DFT results

Crystal; Symmetry; Case; Method; Result
W3Se5S5; P1; -; r2SCAN+rVV10; net magnetic moment μ 0.00 μB/atom
TiGe2N4; R-3; -; r2SCAN+rVV10; average volume per atom 12.8 Å³ per atom
Cu3AlP2; R-3m; -; r2SCAN+rVV10; calculated energy gap 0.00 eV
MnYTe3; P-1; -; r2SCAN+rVV10; E_form -0.97 eV/atom
TaScFeO5; Pbca; -; r2SCAN+U; average volume per atom 12.9 Å³ per atom
Hf3InN5; C2/m; -; r2SCAN; average volume per atom 13.4 Å³ per atom
Y6B; Pmma; -; r2SCAN; E_form -0.11 eV/atom
V2ScGe; Cmcm; -; r2SCAN; net magnetic moment μ 0.00 μB/atom
chalcopyrite LiInSe2; I-42d; -; r2SCAN+rVV10; "modulus of elasticity in shear 15 GPa; tensile modulus 39 GPa"
Cd2Cr2C; P-3m1; double counting: fixed, bands: r2scan, kelvin: 600; r2SCAN+DMFT at 600 K with a fixed double counting; proportion of states on the magnetic ions at the poorer edge of the DMFT band gap, defined as 0 if the gap is absent or set by a broad band 0.00 %
Be15Si2P10; Imm2; -; r2SCAN; average volume per atom 13.6 Å³ per atom
Li2OHCl; Pnma; -; HSE06; calculated smallest valence-to-conduction band separation at the same k-point 6.87 eV
InTiN2; P-3m1; -; r2SCAN; average volume per atom 14.2 Å³ per atom
FeLiP2O7; P-1; -; r2SCAN; net magnetic moment μ 0.00 μB/atom
MnS2; Pnnm; (1 2 0) surface plane; r2SCAN+rVV10; work function φ 5.78 eV
Al8Pd3Fe3Li2; Pm-3m; -; PBEsol; E_form -0.50 eV/atom